{"formula": "Sc₃RhAl₃Si₂(10-10) surface", "sg": "P-62m", "case": "11.4-Å-thick slab", "xc": "vdW-DF-cx", "density of states N(E) averaged over approximately EF ± 0.2 eV [states/eV per atom]": 0.440}